{"compound": "WS2", "space_group": "P63/mmc", "system": "neutral H interstitial, 24-atom cell", "measured": "undoped WS2 (P63/mmc): band gap = 1.35 eV (indirect)", "method": "DFT-LDA", "calculated widest gap in the density of states around E_F [eV]": 0.439, "calculated HOMO-LUMO gap [eV]": 0.000}
{"compound": "ordered Sn0.5Ge0.25Si0.25", "space_group": "P3m1", "system": "P replacing Si (next to 1 Ge and 3 Sn), 1-in-8 replacement", "method": "GGA-PBEsol", "substitution energy [eV]": 0.0}
{"compound": "WGeSi", "space_group": "I4mm", "method": "DFT-LDA", "electronic DOS in a window of about ±0.2 eV centered on the Fermi energy [states/eV per atom]": 0.157, "Fermi velocity averaged over the Fermi surface [10⁵ m/s]": 4.981}
{"compound": "Al4SnO8", "space_group": "C2/m", "system": "Cl replacing O (next to 4 Al), 1-in-24 replacement", "method": "GGA-PBEsol", "lattice constant a [Å]": 11.83, "lattice constant b [Å]": 3.035, "unit cell dimension c [Å]": 9.472, "mean dopant-site bond length (CN = 4) [Å]": 2.432, "atomic volume change ΔΩ/Ω_0 [%]": 3.960}
{"compound": "Pt", "system": "(111) film, about 9 Å thick", "method": "WC", "electronic DOS in a window of about ±0.2 eV centered on the Fermi energy [states/eV per atom]": 1.949}
{"compound": "ordered AlP0.75As0.25(11-20)", "space_group": "R3m", "system": "thickness t = 3.9 Å", "method": "GGA-PBEsol", "VBM depth below vacuum [eV]": 5.9}
{"compound": "WTiC2(11-20)", "space_group": "P-6m2", "system": "thickness t = 7.2 Å", "method": "GGA-PBE", "calculated band gap [eV]": 0.0}
{"compound": "Na2PtC2", "space_group": "P-3m1", "system": "neutral C vacancy, 30-atom cell", "method": "GGA-PBEsol", "M_tot per cell [μ_B]": 2, "largest local spin magnetic moment μ_spin [μ_B]": 1.026}
{"compound": "Te3MoO12", "space_group": "P4/mmm", "method": "GGA-PBEsol", "density ρ [g/cm3]": 5.123, "⟨d_NN⟩ [Å]": 1.891, "lattice constant a [Å]": 7.575, "unit cell dimension c [Å]": 3.789, "mean nearest-neighbour (NN) distance of tellurium for a coordination number of 6 [Å]": 1.896}
{"compound": "NbMoN2", "space_group": "P-6m2", "method": "r²SCAN", "E_form [eV atom⁻¹]": -0.8}
{"compound": "TaCoSb", "space_group": "F-43m", "system": "neutral Co antisite on the Ta site, supercell size: 24 atoms", "method": "r²SCAN", "electronic DOS in a window of about ±0.4 eV centered on the Fermi energy [states/eV per atom]": 0.681, "spin polarisation in the vicinity of the Fermi level [%]": -10.20, "M_tot per cell [μ_B]": 2.093, "largest local spin magnetic moment μ_spin [μ_B]": 1.719}
{"compound": "NiSbSe", "space_group": "P213", "system": "neutral missing Sb atom, supercell size: 24 atoms", "method": "r²SCAN", "electronic DOS in a window of about ±0.4 eV centered on the Fermi energy [states/eV per atom]": 0.524}
{"compound": "Ta2CN", "space_group": "Pmma", "method": "GGA-PBE", "electronic DOS in a window of about ±0.4 eV centered on the Fermi energy [states/eV per atom]": 0.432}
{"compound": "Pt2Co2Cu11Ni", "space_group": "I4/mmm", "method": "EAM (force field)", "cell volume per atom [A^3/atom]": 12}
{"compound": "Sn2PtS2Se4", "space_group": "Cm", "system": "Br substituting for S (next to 2 Pt and 1 Sn), 1 in 6", "method": "PBE+D3(BJ)", "substitution energy [eV]": 0.3}
{"compound": "CuPt-ordered In0.5Ga0.5P(11-20)", "system": "thickness t = 8.0 Å", "method": "r²SCAN", "VBM depth below vacuum [eV]": 5.5}
{"compound": "Ga2NP(11-20)", "space_group": "R3m", "system": "thickness t = 5.3 Å", "method": "optB88-vdW", "VBM depth below vacuum [eV]": 5.4}
{"compound": "wurtzite CdTe(10-10)", "space_group": "P63mc", "system": "thickness t = 7.9 Å", "measured": "CdTe (phase not stated): ionisation energy = 5.78 eV (photothreshold)", "method": "DFT-LDA", "VBM depth below vacuum [eV]": 5.5}
{"compound": "ZrPtS4", "space_group": "P3m1", "method": "PBE+D3(BJ)", "lattice constant a [Å]": 3.588, "unit cell dimension c [Å]": 10.96}
{"compound": "lautite (CuAsS)", "space_group": "Pnma", "system": "(010) face, thickness t = 5.6 Å", "method": "GGA-PBEsol", "specific surface energy [J m⁻²]": 0.5}
{"compound": "MoSSe", "space_group": "P-6m2", "system": "Bi substituting for Mo (next to 6 Se), 1 in 8", "method": "PBE+D3(BJ)", "lattice constant a [Å]": 3.260, "unit cell dimension c [Å]": 12.55, "mean dopant-site bond length (CN = 6) [Å]": 2.788, "atomic volume change ΔΩ/Ω_0 [%]": 4.390}
{"compound": "NiSb2(010)", "space_group": "Pnnm", "system": "thickness t = 9.4 Å", "method": "DFT-LDA", "specific surface energy [J m⁻²]": 1.0}
{"compound": "Cd2HgS2Se", "space_group": "Cm", "method": "PET-MAD-S 1.6 (machine-learned potential)", "isotropic shear modulus μ (Hill approximation) [GPa]": 14.08, "polycrystalline Young's modulus (Hill) [GPa]": 38.88, "VRH Poisson's ratio": 0.381, "longitudinal acoustic velocity (polycrystalline average) [km s⁻¹]": 3.524, "transverse elastic wave velocity in the polycrystal [km s⁻¹]": 1.547, "Debye temperature from elastic constants [K]": 173.9}
{"compound": "KInSn", "space_group": "F-43m", "method": "GGA-PBEsol", "lattice constant a [Å]": 7.267}
{"compound": "La3YO6", "space_group": "P3m1", "system": "Cl replacing O (site 3 of 6), 1-in-18 replacement", "method": "WC", "remark": "doubtful: it includes the strain energy of another functional's geometry", "substitution energy [eV]": 3.2}
{"compound": "zinc-blende InP(110)", "system": "thickness t = 6.3 Å", "measured": "electron affinity = 4.38 eV (single crystal, (110) face, photoelectric threshold minus gap)", "method": "PBE+D3(BJ)", "CBM depth below vacuum [eV]": 4.6}
{"compound": "wurtzite InN(10-10)", "system": "thickness t = 12.4 Å", "method": "GGA-PBE", "specific surface energy [J m⁻²]": 1.2}
{"compound": "ordered CdS0.5Se0.5(11-20)", "space_group": "P3m1", "system": "thickness t = 8.6 Å", "method": "revTPSS", "CBM depth below vacuum [eV]": 4.2}
{"compound": "TiTaO4", "space_group": "Cmmm", "method": "GGA-PBEsol", "cell volume per atom [A^3/atom]": 11}
{"compound": "GeSb2Se2Te2", "space_group": "R3m", "system": "free-standing 2D crystal, 1-layer", "method": "DFT-LDA", "remark": "doubtful", "CBM depth below vacuum [eV]": 5.1}
{"compound": "BiSb5Te9", "space_group": "Cm", "system": "free-standing 2D crystal, 1-layer", "method": "PBEsol+D3(BJ)", "CBM depth below vacuum [eV]": 4.2}
{"compound": "AlB3P4", "space_group": "P-43m", "system": "neutral interstitial P, 32-atom supercell, elemental reference states", "method": "SevenNet-0 (machine-learned potential)", "defect formation enthalpy ΔH_f [eV]": 2.1}